First-principles data

Calculations on monoclinic yttrium indium copper oxide (Y$_{2}$InCu$_{3}$O$_{6}$) in C2/m with DFT (r2SCAN) yield a lowest optical phonon at the zone centre (negative if imaginary) of 36.57 cm⁻¹, a mean electronic relative permittivity of 4.766 and a long-wavelength refractive index (mean over directions) of 2.183.
With DFT (PBEsol), we obtain for Hf2FeZn3 in R-3m a density of states within about 0.4 eV of the Fermi level of 0.882 states/eV per atom, a shear modulus (Hill average) of 74.48 GPa, a Young's modulus (Hill average) of 188.1 GPa, an elastic constant C11 of 218.8 GPa, an elastic constant C12 of 95.60 GPa and an elastic constant C13 of 81.36 GPa.